Computed values

Compound	Space group	Theory	Result
Ca3CuAl3Si2	P-62m	r2SCAN meta-GGA	colour parameter L* 81; colour parameter a* -1; b* coordinate in CIELAB colour space 4; chroma in the CIE L*a*b* colour space 4
rhombohedral FrNiP3O9	R32	r²SCAN+U	m*_DOS (electrons) 16 mₑ; effective DOS Nc (T = 300 K) 1.6e+21 per cm³; energy separation to the next conduction band of the same spin 0.00 eV; hole effective mass mp* 15 mₑ; hole DOS effective mass 16 mₑ; effective density of states in the valence band at room temperature 1.6e+21 per cm³